Ti3Mn8Al in P3m1 by r2SCAN meta-GGA => elastic tensor component C11 183 GPa, elastic tensor component C12 10.8 GPa, elastic tensor component C13 19.0 GPa, elastic tensor component C33 215 GPa, elastic tensor component C44 74.7 GPa, elastic tensor component C14 1.4 GPa
orthorhombic Sc4SiCBi in Cmcm by r2SCAN meta-GGA => number of 6s electrons per bismuth atom in filled states 1.6, mean energy of the filled bismuth 6s states measured from the Fermi level -11.92 eV, number of 6p electrons per bismuth atom in filled states 4.0, mean energy of the filled bismuth 6p states measured from the Fermi level -3.41 eV
orthorhombic SrNiSnAs in Cmcm by r2SCAN meta-GGA => average QTAIM charge of Sr 1.40 e, average QTAIM charge of Ni -0.51 e, average QTAIM charge of Sn -0.05 e, average QTAIM charge of As -0.84 e
triclinic CsBiCuBr6 in P1 by r2SCAN+rVV10 => magnetic moment on the copper atom 0.48 μ_B